First-principles data

Calculations on L10 NiFe in P4/mmm, #123 with PBEsol+DMFT yield a largest local d moment surviving at long times in the paramagnet of 2.226 μ_B and a highest instantaneous on-site magnetic moment of the d electrons of 2.579 μ_B.

Calculations on monoclinic CoFBr in P2₁/m, #11 (lattice fixed to that of CoFCl) with PBEsol+DMFT yield a largest local d moment surviving at long times in the paramagnet of 2.899 μ_B and a highest instantaneous on-site magnetic moment of the d electrons of 2.917 μ_B.

Calculations on rhombohedral Fe₂Co₂Al in R-3m, #166 with PBEsol+DMFT yield a largest local d moment surviving at long times in the paramagnet of 2.194 μ_B and a highest instantaneous on-site magnetic moment of the d electrons of 2.538 μ_B.

Calculations on orthorhombic Gd₂MnFe₂ in Immm, #71 (at 2.5 gigapascals) with PBEsol+DMFT yield a largest local d moment surviving at long times in the paramagnet of 0.702 μ_B, a highest instantaneous on-site magnetic moment of the d electrons of 2.183 μ_B and a mass enhancement factor of 1.743.

Calculations on Heusler TiCo₂Sn in Fm-3m, #225 with PBEsol+DMFT yield a largest local d moment surviving at long times in the paramagnet of 0.550 μ_B, a highest instantaneous on-site magnetic moment of the d electrons of 1.593 μ_B and a mass enhancement factor of 2.050.

With PBEsol+DMFT, we obtain for L21 FeCo₂Ge (uniaxial strain ε = +2.4% along [110]) a largest local d moment surviving at long times in the paramagnet of 2.571 μ_B and a highest instantaneous on-site magnetic moment of the d electrons of 2.760 μ_B.

With PBEsol+DMFT, we obtain for tetragonal PtV₂Si₂ in P4/mbm, #127 a largest local d moment surviving at long times in the paramagnet of 0.373 μ_B, a highest instantaneous on-site magnetic moment of the d electrons of 1.950 μ_B and a mass enhancement factor of 1.383.

With PBEsol+DMFT, we obtain for monoclinic TiPt₂S₃Se₃ in Cm, #8 (-2.25% (001) biaxial strain) a largest local d moment surviving at long times in the paramagnet of 0.004 μ_B and a highest instantaneous on-site magnetic moment of the d electrons of 1.483 μ_B.

With PBEsol+DMFT, we obtain for tetragonal Co₄NiAu in P4/mmm, #123 a largest local d moment surviving at long times in the paramagnet of 1.028 μ_B, a highest instantaneous on-site magnetic moment of the d electrons of 1.685 μ_B and a mass enhancement factor of 2.816.

With PBEsol+DMFT, we obtain for rhombohedral LiFeHf₂O₆ in R3, #146 (lattice fixed to that of LiFeTi₂O₆) a largest local d moment surviving at long times in the paramagnet of 4.652 μ_B and a highest instantaneous on-site magnetic moment of the d electrons of 4.685 μ_B.

Calculations on orthorhombic Y₂NiGe in Amm2, #38 with PBEsol+DMFT yield a largest local d moment surviving at long times in the paramagnet of 0.041 μ_B, a highest instantaneous on-site magnetic moment of the d electrons of 1.021 μ_B and a mass enhancement factor of 1.079.

Calculations on cubic ErMnFe₄ in F-43m, #216 with PBEsol+DMFT yield a largest local d moment surviving at long times in the paramagnet of 3.571 μ_B and a highest instantaneous on-site magnetic moment of the d electrons of 3.725 μ_B.